Formula  Space group  Case  Functional  Remark  Result
Ca$_2$CoRhO$_6$ (calcium cobalt rhodium oxide)  P$\bar{1}$  (010) slab, terminated by a half layer of Co over O  r²SCAN  -  E$_{surf}$ 1.20 J/m2
AgCuCdSiTe$_4$  I$\bar{4}$  -  r²SCAN+rVV10  -  mean atomic volume 29.2 Å3/atom
Ti$_5$Si$_2$C$_3$  R$\bar{3}$m  (0001) slab, terminated by Ti over C and, on the other side, terminated by Si over Ti and C  r²SCAN  -  average surface formation energy 2.81 J/m2; average of the principal surface stresses (mean of both faces, tension positive) 0.4 N/m
Sb$_2$PoSe$_2$  R3m  -  r²SCAN+rVV10  -  relaxation strain of the exfoliated layer -0.6 %; interlayer distance in the bulk crystal 9.81 angstrom; shortest interlayer contact 3.71 angstrom
AgZnPO$_4$  P2$_1$/c  silver self-interstitial (Ag$_{i}$)  r²SCAN with HSE06 band edges  -  (+/0) donor level above the valence band 2.76 eV; (+/0) donor level below the conduction band 0.83 eV; (0/-) acceptor level above the valence band 2.89 eV; (0/-) acceptor level below the conduction band 0.70 eV
Y-Sc compound YSc$_2$  C2/m  (20$\bar{1}$) slab, terminated by Y over 2 Sc  r²SCAN  -  isotropic surface stress f (tensile positive) 0.5 N/m
NiAs-type TiS  -  (10$\bar{1}$0) slab, terminated by S over 2 Ti  r²SCAN  -  E$_{surf}$ 1.17 J/m2
SrS$_2$ (strontium sulfide)  I4/mcm  phosphorus dopant on a sulfur site (PS)  r²SCAN with HSE06 band edges  further charges may be stable  (0/-) acceptor level above the valence band 0.76 eV; (0/-) acceptor level below the conduction band 1.59 eV
NbSe5  Cmcm  -  r²SCAN+rVV10  -  interlayer distance in the bulk crystal 6.80 angstrom; shortest interlayer contact 3.83 angstrom
cubic V$_3$Si  -  single Si ↔ V site swap, charge: 0  r²SCAN  -  energy required to interchange two atoms on nearby lattice sites 1.49 eV
YAM (Y$_4$Al$_2$O$_9$)  -  neutral oxygen vacancy defect (VO), Wyckoff position 4e at (0.32, 0.72, 0.38), O-rich limit  r²SCAN  -  formation energy without structural relaxation 6.76 eV; Δμ$_{tot}$ 0.0 μB
LiReO$_2$F$_4$  P$\bar{4}$2$_1$m  -  r²SCAN+rVV10  -  E$_{vac}$ − E$_{CBM}$ (monolayer) 5.65 eV; monolayer thickness excluding van der Waals radii 6.99 angstrom; relaxation strain of the exfoliated layer -0.2 %; interlayer distance in the bulk crystal 8.76 angstrom; shortest interlayer contact 2.97 angstrom
Zn$_2$FeAl$_3$O$_8$ (zinc iron aluminum oxide)  R$\bar{3}$m  (01$\bar{1}$2) slab, terminated by a half layer of Al$_2$O$_4$ over Zn, from the bulk band edges  r²SCAN+U  -  valence band maximum below the vacuum level 6.66 eV
gamma-Zn3(PO4)2  P21/c  neutral Zn vacancy, site 4e at 0.04 0.14 0.62, Zn-rich  r²SCAN  -  formation energy without structural relaxation 7.23 eV; Δμ$_{tot}$ 2 μB
AlB2-type TaB$_2$  -  (10$\bar{1}$0) slab, terminated by a half layer of Ta over B  r²SCAN  -  perpendicular relaxation of the outermost tantalum atoms away from the slab's central plane -0.22 angstrom
K2Ca6Si4O15  P2/c  Ca vacancy, site 2e at 0 0.7 0.25, in the growth that favours it most  r²SCAN with HSE06 band edges  further charges may be stable  formation energy for E$_F$ in the middle of the band gap -0.33 eV